Simulation summary

Task: estimate the r2SCAN+D3(BJ) result for the neutral V_Zn defect in cubic PtZn₃ in Pm3̄m, cubic (Zn-rich case, periodic cell with 32 atoms).
Answer: formation enthalpy 1.0 eV

Task: estimate the TPSS result for monoclinic MoGe₅N₈ in Pm, monoclinic (intermediate pair).
Answer: net spin magnetisation per cell 2 μB and largest on-site spin moment 1.966 μB

Q: What does WC give for a (101)-oriented surface of tetragonal CrIr in P4/mmm, tetragonal (8.6 Å thick film)?
A: The DOS near EF (about ±0.2 eV) is 1.046 states/eV per atom.

Q: What does HISS give for a (100)-oriented surface of tetragonal ZrGaSe in P4/nmm, tetragonal (7.3 Å thick film)?
A: The WF is 4.4 eV.

Task: estimate the HSEsol result for the (001) surface of PbTe2 in Pa-3 (3.8 Å film).
Answer: calculated E_gap 0.0 eV

Q: What does PBEsol give for CuSO4 in Pnma (remark: not the ground state; doubtful: the moment doesn't fit the electron count, so bands are partly filled on this k-mesh)?
A: The DOS near EF (about ±0.4 eV) is 0.268 states/eV per atom, the spin polarisation near the Fermi level is -43.14 % and the largest on-site spin moment is 0.650 μB.
When it is measured, the ordered moment is 0.83 μB (for Cu, 4.2 K).

Task: estimate the PET-OMAD-S (machine-learned potential) result for the (0001) surface of Pt6Ga8Ge in R-3 (10.5 Å film).
Answer: surface energy 1.1 J/m^2

Q: What does SevenNet-0 (machine-learned potential) give for monoclinic ordered BeSiAs₁.₅P₀.₅ in Pm, monoclinic?
A: The polycrystalline transverse sound velocity is 2.438 km s⁻¹ and the θD^el is 308.0 K.